Within PBEsol on HSE06 geometries, the V$_{Ga}$–In$_{Ga}$ center in hexagonal gallium mononitride (charge -1, spin 1, about Cs symmetry, nucleus: In with 4 N at 2.04 to 2.19 Å, part of the defect, 4.57 Å from the atom with the most spin) is found to have an e²Qq/h of ¹¹⁵In of -211 MHz and an integrated spin magnetization in the atom's Voronoi volume of 0.004 electrons.
The reaction Cl(g) + H* → HCl(g) (abstraction by a radical) at a surface C atom on H-covered diamond(110) (1.07 nm² cell) was studied in RPBE//r²SCAN+rVV10 (remark: not checked against measurements), where its ΔE$_{rxn}$ from the separated reactants to the separated products equals -0.48 eV.
Within ωB97M-V/C-PCM//B3LYP-D4, the aqueous cleavage of the Si-O bond of Si(OSiH3)(OH)2-OSiH3 (a cluster model of SiO2) by water (6 further explicit waters, in pure water, associative path) (remark: this method missed its lab check; the change with temperature is unreliable) is found to have a log10 k (Eyring, per bond, k in s⁻¹, 80 °C, pure water) of -1.0 and a log10 k (Eyring, per bond, k in s⁻¹, 160 °C, pure water) of -0.5.
Within RPBE on r²SCAN geometries, Sc migration by the interstitial mechanism in Ta5N6 (P63/mcm) (remark: not checked against measurements; a lower path may be missing; may be a little too low, as the path may rely on the cell's periodic images) is found to have a migration barrier within the (001) plane of 4.22 eV, an upper-bound activation energy for migration in three dimensions of 6.42 eV and a formation energy of the highest transition state for Sc migration, referenced to bulk Sc of 3.31 eV.
Within PBEsol on r²SCAN+rVV10 geometries, a shorted capacitor of polar (Pca21) ZrO2 (001) between W(110) electrodes (8 cation planes thick, bcc W strained to fit the film, abrupt single-domain model, polarization counted from cubic fluorite, with 1/2 N added for each outermost cation at its top interface, at the bottom electrode) (remark: the same calculation in r2SCAN+rVV10 missed its lab check; includes any change in the interface's bonding) is found to have a Φ$_n$(P away from electrode) − Φ$_n$(P toward electrode) of -0.33 eV.
Within ωB97X-V, the activated complex through which WH$_2$(O)F$_2$ and SiH$_4$ exchange ligands in the gas phase to form WH$_3$(O)F and SiH$_3$F (along the singlet reaction coordinate) is found to have a magnitude of the imaginary wavenumber of 153 cm⁻¹, an additional inter-reactant W–Si bond distance of 2.98 Å, a Mayer bond index of the additional W–Si bond joining the two reactants of 0.23 and a q$_{Hirshfeld}$ (first reactant fragment) of -0.08 e.
Within ωB97M-V/C-PCM//B3LYP-D4, H$_2$O$_2$-mediated In-N cleavage of cluster In(OH)F(H$_2$O)-NHIn(OH)$_2$(H$_2$O) (modelling InN) in aqueous solution, O-O bond kept (3 extra explicit H2O, [etchant] = 1 M, incoming ligand coordinates to the metal first) (remark: this method missed its lab check; the metal has fewer neighbors than in many solids, so may react far more easily than its film; the metal may hold too few waters; ωB97M-V's barriers on metals are below measured ones; forms with a further bridge, which can be much lower, were left out) is found to have a ΔG‡ at 25 °C (maximum rise in G from the reactants or any prior on- or off-path minimum) of 71.9 kJ mol⁻¹ and a common logarithm of the transition-state theory (TST) rate per bond per second in 1 molar etchant at 25 °C of 0.2.
Within PBEsol, Cl diffusion along the coincidence interface of Mo(001) with TiN(001) (matched at 8:9 surface cells, rotated by 45°, TiN strained by -0.7% and -0.7%) (remark: the same calculation in r2SCAN missed its lab check; an idealized interface) is found to have an energy penalty for substitutional occupancy by Cl relative to its most stable state there of 0.00 eV, a relative stability of the Cl_Mo–V_Mo pair (energy above the most stable Cl state there) of 0.44 eV and a ΔE$_{int}$ for Cl (interstitial or interstitialcy, relative to the most stable Cl state there) of 1.18 eV.
Within r²SCAN-D4//ωB97X-D3(BJ), the gas-phase dissociative ionization e⁻ + W(CO)4(NCMe) → W(CO)4⁺ + MeCN + 2 e⁻ (NCMe: acetonitrile) (remark: not checked against measurements) is found to have a 0 K thermochemical limit for the reaction of 10.08 eV.
Within HSE06 on r²SCAN geometries, an O atom (bonded to 2 In and 1 Zn; 3.09 Å from the defect) at interstitial H (charge -1; as H on metal; nearest metals Zn at 1.7 Å, In at 2.0 Å, Zn at 2.7 Å, In at 2.8 Å and Zn at 2.9 Å) in amorphous In-Zn oxide (In:Zn = 1:2) (remark: such values missed their lab check; a learned potential made the glass; usually not the lowest form at this charge; includes a lasting rearrangement of the glass) is found to have an electric quadrupole coupling constant C_Q of the O-17 nucleus of 3.54 MHz.
Within one-shot HSE06 on r²SCAN+rVV10 orbitals and geometries, a free-standing (-111) film of 6 cation layers cut from monoclinic (P21/c) ZrO2 (bare, doped with 1 Sr for Zr and 1 O vacancy per 44 Å² cell, dopants in the second cation layer) (remark: not checked against measurements; includes a move of the O vacancy to the surface) is found to have a dopant solution energy (rocksalt SrO consumed, monoclinic ZrO$_2$ formed) of 0.697 eV per Sr.
An In atom (bonded to 6 O at 2.09 to 2.30 Å) in amorphous In-Ga-Zn oxide (In:Ga:Zn = 3:2:1) (defect-free, quenched sample 4) was studied in LAK on r²SCAN geometries (remark: such values missed their lab check, which had only other elements; a learned potential made the glass), where its indium-115 quadrupolar coupling C_Q equals -164 MHz.
the aqueous cleavage of the Si-O bond of Si(CH3)2-O in the ring Si(CH3)2O(SiH2O) (a cluster model of a low-k organosilicate) by water (3 further explicit waters, in pure water, associative path) was studied in LC-ωPBE-D3(BJ)/SMD//B3LYP-D4 (remark: this method missed its lab check), where its largest free energy barrier at 25 °C measured from the reactants or any preceding minimum equals 56.5 kJ mol⁻¹ and its log10 k (Eyring, per bond, k in s⁻¹, 25 °C, pure water) equals 2.9.
gaseous W(CO)5(OH2) (name: aquapentacarbonyltungsten) was studied in binary-encounter-Bethe (BEB) theory on G0W0 levels//ωB97X-D3(BJ) (remark: not checked against measurements), where its k$_{iz}$ (Maxwellian, T$_e$ = 2 eV) equals 1.4e-15 m³/s, its k$_{iz}$ (Maxwellian, T$_e$ = 3 eV) equals 7.6e-15 m³/s, its k$_{iz}$ (Maxwellian, T$_e$ = 5 eV) equals 3.7e-14 m³/s and its k$_{iz}$ (Maxwellian, T$_e$ = 10 eV) equals 1.7e-13 m³/s.
The band of the wag of CH2 bonded to C and Ir (one mode per cell) at the reacting site after the step Ru(EtCp)2 → C14H17Ru* + H* (Ru(EtCp)2 dissociates at a C-H bond of an ethyl's CH3) on Ir(111), with a quarter layer of O in fcc hollows (2×2) (1.0 nm² cell) was studied in PBEsol (remark: such values missed their lab check in r2SCAN+rVV10; the product may have lower forms), where its harm. freq. equals 1076 cm⁻¹.
An O atom (bonded to 1 In and 2 Ga at 1.87 to 2.20 Å) in amorphous ternary oxide containing indium and gallium in a mole ratio of 3 to 1 (pristine, quenched model 5) was studied in r²SCAN with semicore states (remark: such values missed their lab check; a learned potential made the glass), where its electric quadrupole coupling constant C_Q of the O-17 nucleus equals 3.82 MHz.
Within HISS, O$_{i}$ in HfZrO$_4$ (hafnium zirconate) (Pc) (M$_{tot}$ = 1 μ_B at q = +1, M$_{tot}$ = 0 μ_B at q = 0) (remark: one charge is never the lowest (negative U); this method missed its lab check) is found to have an ε(+/0) − E$_v$ of 1.26 eV and an E$_c$ − ε(+/0) of 5.24 eV.
The band of the torsion of CH3 bonded to C (mixed with the skeletal bend at N bonded to two C and Si; rock of CH3 bonded to C; one mode per cell) at the reacting site after the step O-SiMe3* + SiH2(NEt2)2 → O-SiH2(NEt2)* + SiMe3(NEt2) (earlier: SiMe3(NMe2) binds at O-H and loses NMe2 as HNMe2) on hydroxylated α-cristobalite SiO$_2$(101) (single silanols, 4.9 OH/nm²) (1.6 nm² supercell) was studied in r²SCAN+rVV10 (remark: such values missed their lab check in r2SCAN+rVV10; the product may have lower forms; less sure, as it couples to atoms that were held), where its harm. freq. equals 334 cm⁻¹ and its harmonic frequency with H replaced by D equals 282 cm⁻¹.
An H atom (neighbours Ga at 1.67 Å (which has 3 O), Zn at 1.73 Å (3 O); nearest O at 2.69 and 2.84 Å) at an O vacancy holding one H (charge -1; as H on metal; the missing O was bonded to 1 Ga and 3 Zn; nearest metals Ga at 1.8 Å, Zn at 1.9 Å, Zn at 2.5 Å, Zn at 2.9 Å and Zn at 3.3 Å) in amorphous mixed oxide of indium, gallium and zinc in the atomic proportions 2:1:3 was studied in HSE06 on r²SCAN geometries (remark: such values missed their lab check, which had only other elements; a learned potential made the glass; it may ionize in a larger cell; metals trap two of the electrons, and in HSE06 such forms are almost never as stable as charge +1), where its ²H quadrupole coupling C_Q (eQV_zz/h) equals 0.062 MHz and its electric field gradient asymmetry parameter equals 0.48.
a single Ge adatom on Rh(110) was studied in PBEsol, where its minimum adatom–Rh distance in the ground-state adsorption geometry equals 2.44 Å, its height above the topmost atom of the clean surface at the most stable adsorption site equals 1.16 Å, its Bader charge in the most favourable adsorption site equals 0.30 e and its absolute Hirshfeld spin moment of the adatom at its most stable site equals 0.00 μ_B.
Within r²SCAN+rVV10, the sulfur vacancy with an added fluorine atom near the interface of amorphous Al$_2$O$_3$ deposited on monolayer MoS$_2$ (1.5 Å from interface 1 in monolayer MoS$_2$) (remark: one site in one model; shallow levels aren't counted) is found to have a stable charge q (E$_F$ at the ML MoS$_2$ VBM) of 1 e and an energetically favored charge state for a Fermi energy at the bottom of the conduction band of single-layer MoS$_2$ of -1 e.
Within rev-vdW-DF2, an ordered monolayer of the sulfonic acid C4H10O3S (R-SO3H → RSO3* + ½ H2, R = butyl) on unfunctionalized TiN(100) (packing density 3.74 molecules/nm², 1 per supercell) (remark: not checked against measurements) is found to have a reaction energy per molecule relative to the uncoated surface and gas-phase molecules (negative = favorable) of -2.84 eV, a ΔE$_{rxn}$ per unit area (vs uncoated surface + gas, negative if exothermic) of -10.6 eV/nm² and a bare-surface work function Φ$_0$ of 3.20 eV.
Within LAK ΔSCF on r²SCAN geometries, a Ga atom (neighbours O at 1.82, 1.85, 2.09 and 2.10 Å; H at 1.55 Å; nearest metal In at 3.20 Å; 1.55 Å from the defect) at an O vacancy holding one H (charge -1; as H on metal; the missing O was bonded to 1 In and 2 Ga; nearest metals Ga at 1.7 Å, Ga at 1.9 Å, In at 1.9 Å, In at 3.2 Å and In at 3.3 Å) in amorphous ternary oxide containing indium and gallium in a mole ratio of 2 to 1 (remark: not checked against measurements; a learned potential made the glass; it may ionize in a larger cell; metals trap two of the electrons, and in HSE06 such forms are almost never as stable as charge +1; without the cell's charged background, about 0.2 eV higher per unit of positive charge) is found to have a Ga 2p core-level binding energy shift relative to the Ga average in the defect-free film of -0.40 eV.
Within r2SCAN, a Ga atom (bonded to 5 O; 3.57 Å from the defect) at an O vacancy with one H 3.0 Å away (charge -1; as H on metal; the missing O was bonded to 3 Ga; the metals nearest to the vacant site are Ga at 1.5 Å, Ga at 1.8 Å, Ga at 2.3 Å, Ga at 3.2 Å and Ga at 3.5 Å) in amorphous form of Ga$_2$O$_3$ (remark: not checked against measurements; a learned potential made the glass; metals trap two of the electrons; without the cell's charged background, about 0.2 eV higher per unit of positive charge; with the core hole its sign may differ) is found to have an initial-state Ga 1s binding energy relative to the average for gallium in the defect-free film of -0.51 eV and a change in the atom's initial-state Ga 1s binding energy on introducing the defect of 0.17 eV.
Within r²SCAN+rVV10, (111)-oriented polar orthorhombic ZrO$_2$ (space group Pca2_1) between short-circuited (0001)-oriented ruthenium electrodes (6 cation planes thick, hcp Ru strained to fit the film, abrupt single-domain model, polarization counted from cubic fluorite, with 1/2 F added for each outermost cation at its top interface, polarized toward the top interface, at the interface that the polarization points toward) (remark: not checked against measurements; the film became distorted at an interface; the film reconstructed here) is found to have a height of the first electrode layer above the film's outermost cations of 3.13 Å, an interface-plane rumpling on the electrode side of 0.20 Å, a Bader charge per unit area of the electrode half nearer the interface of 1.43 e/nm², an average Bader charge per F atom in the film's outermost F layer of -0.77 e, an average Bader charge per O atom in the film's outermost O layer of -1.28 e and a furthest extent of the film's fluorine beyond its last cation layer towards the electrode of 1.19 Å.
Within r2SCAN, an extra S atom in amorphous WN (in one cell, at the highest saddle of the easiest endless path, with nearby atoms N 2.17, W 2.25, W 2.26, W 2.58, W 2.64, W 2.84 Å away) (remark: a learned potential made the glass) is found to have a Bader atomic charge q(S) of -0.78 e, an estimated partial volume per S atom of 17.9 Å3 and a maximum host-atom displacement (W atom) of 1.30 Å.
a regular Si-O bond near the interface of SiO2 on relaxed Si0.25Ge0.75(001) (0.4 Å into the Si0.25Ge0.75 from interface 1, total charge 0, reaction: Si-O + H2 → Si-H + H-O) was studied in HISS (remark: one path at one site in one model; not checked against measurements), where its E$_{IS}$ relative to neutral site + H$_2$(g) equals 0.13 eV and its ΔE$_{TS}$ vs. neutral site + H$_2$(g) equals 2.48 eV.
Within ωB97M-V/C-PCM//B3LYP-D4, H$_3$PO$_4$-mediated Si–O bond scission in the SiO$_2$ model cluster Si(OH)F$_2$-OSiH$_3$ in water (with 4 extra explicit water molecules and 1 M etchant, via an associative route) (remark: this method missed its lab check; the change with temperature is unreliable) is found to have a common logarithm of the transition-state theory (TST) rate per bond per second in 1 molar etchant at 80 °C of 3.9 and a common logarithm of the transition-state theory (TST) rate per bond per second in 1 molar etchant at 160 °C of 3.7.
Within r²SCAN with a full core hole, an O atom (of a hydroxyl; neighbours Ga at 1.87 Å (which has 4 O), In at 2.25 Å (6 O); H at 0.971 Å; 0.97 Å from the defect) at interstitial H (charge +1; as a hydroxyl; nearest metals Ga at 2.3 Å, In at 2.8 Å, Ga at 3.0 Å, Zn at 3.1 Å and Ga at 3.2 Å) in amorphous mixed oxide of indium, gallium and zinc in the atomic proportions 1:4:1 (remark: such values missed their lab check; a learned potential made the glass; includes a lasting rearrangement of the glass) is found to have an O K-edge absorption onset shift relative to the same atom without the defect of 2.20 eV and a centre-of-gravity shift of the O K-edge absorption spectrum with respect to the same atom in the defect-free cell of 0.39 eV.
Within HISS, single hydrogen atom at an oxygen vacancy site in amorphous In-Ga-Mg oxide, cation ratio In:Ga:Mg = 1:1:1 (per-site values, averaged) (remark: a learned potential made the glass; not checked against measurements; leaves out levels buried in the valence band, so may be too shallow; some of its traps are shallow in r2SCAN, and may ionise in a larger cell) is found to have an occupied Kohn-Sham defect level with respect to the conduction band edge, charge -1 of -1.64 eV.
A surface Ga atom (bonded to 3 O, and to N of the adsorbate; 1.0 Å below the adsorbate-free surface's top heavy atom) beside the adsorbed product of the step O-H* + Ta(NtBu)(NEt2)3 → O-Ta(NtBu)(NEt2)2* + HNEt2 on amorphous InGaZnO4 with 6.9 OH per nm² (coverage 0.86 per nm²) was studied in HSE06 ΔSCF on r²SCAN+rVV10 geometries (remark: its lab check passed, but had no case like this; one small patch, and a learned potential made the glass; the surface is metastable, as it has a lower form; the product may have lower forms), where its Ga 2p3/2 core-level shift with respect to the substrate line equals 0.23 eV.
Within r2SCAN, an In atom (bonded to 5 O; to 6 O without the defect; 2.95 Å from the defect) at interstitial H (charge -1; as a hydroxyl; nearest metals Zn at 2.5 Å, Zn at 2.6 Å, Ga at 2.7 Å, In at 2.9 Å and Zn at 3.0 Å) in amorphous In-Ga-Zn oxide (In:Ga:Zn = 1:1:2) (remark: not checked against measurements; a learned potential made the glass; metals trap two of the electrons, and in HSE06 such forms are almost never as stable as charge +1; includes a lasting rearrangement of the glass; without the cell's charged background, about 0.2 eV higher per unit of positive charge; with the core hole its sign may differ) is found to have an initial-state In 1s binding energy relative to the average for indium in the defect-free film of 0.48 eV and a change in the atom's initial-state In 1s binding energy on introducing the defect of 0.40 eV.